DFT results

Compound & Space group & Functional & Remark & Result & measured \\
\hline
IrLa$_{6}$Ru & R$\bar{3}$ & r2SCAN & - & ⟨V$_{Bader}$⟩(La) 35.1 Å^3; ⟨V$_{Bader}$⟩(Ru) 34.8 Å^3; ⟨V$_{Bader}$⟩(Ir) 37.0 Å^3 & - \\
Mn$_{4}$Ti$_{5}$ & P$\bar{3}$m1 & r2SCAN & - & compression modulus 79 GPa & - \\
BaCoP$_{2}$Ru & I$\bar{4}$m2 & r2SCAN & - & real part of the relative permittivity at 633 nm 1.9; optical dielectric constant (imaginary part, 633 nm) 14 & - \\
Ag$_{2}$GaRh & P4/mmm & r2SCAN & - & formation enthalpy -0.13 eV atom⁻¹ & - \\
CoGeNO & P4/mmm & r2SCAN & - & Co 3d projected DOS at the Fermi level (states/eV per Co atom) 0.45; Ge 4s projected DOS at the Fermi level (states/eV per Ge atom) 0.13; Ge 4p projected DOS at the Fermi level (states/eV per Ge atom) 0.049; O 2p projected DOS at the Fermi level (states/eV per O atom) 0.078; N 2p projected DOS at the Fermi level (states/eV per N atom) 0.087 & - \\
C8H12CuN4O6V2 & P21/c & HSE06 & - & computed electronic band gap 3.12 eV & - \\
Sr3Ge2Si2 & Immm & r2SCAN & - & elastic tensor component C$_{11}$ 84.0 GPa; elastic tensor component C$_{12}$ 27.8 GPa; elastic tensor component C$_{13}$ 26.9 GPa; elastic tensor component C$_{22}$ 88.4 GPa; elastic tensor component C$_{23}$ 24.0 GPa; elastic tensor component C$_{33}$ 96.7 GPa & - \\
2H delafossite copper gallium oxide & - & HSE06 & - & computed electronic band gap 2.45 eV & CuGaO2 (delafossite): optical gap 3.6 eV (direct absorption edge) \\
ClMoO$_{4}$Sc & C2/m & HSE06 & - & computed smallest direct band-gap energy E$_{g}$,dir 4.57 eV; computed E$_{g}$ (with SOC) 4.51 eV & - \\
CuNi$_{2}$Rh & P4/mmm & r2SCAN & metallic, and in good metals electrons carry most of the heat & K/μ 2.16; longitudinal speed of sound 5.80 km s⁻¹; transverse acoustic velocity 3.10 km s⁻¹; Debye-averaged speed of sound 3.47 km s⁻¹; Debye temperature θ$_{D}$ 455 K; minimum lattice contribution to the thermal conductivity 1.3 W m-1 K-1 & - \\
O$_{22}$Sn$_{5}$W$_{8}$ & P6$_{3}$/m & r2SCAN+U shifted to the HSE06 gap & - & computed absorption onset relative to the band gap 0.12 eV; photon energy hν at the 10 per micron onset of direct absorption 2.58 eV; linear absorption coefficient (direct transitions, 589 nm) 0.00 per μm; theoretical maximum power conversion efficiency of a 0.5 μm thick solar cell from direct absorption 13.0 % & - \\
Bi$_{4}$Pt$_{3}$ & C2/m & r2SCAN & - & elastic tensor component C$_{11}$ 111 GPa; elastic tensor component C$_{12}$ 69.5 GPa; elastic tensor component C$_{13}$ 45.4 GPa; elastic tensor component C$_{22}$ 135 GPa; elastic tensor component C$_{23}$ 65.1 GPa; elastic tensor component C$_{33}$ 139 GPa & - \\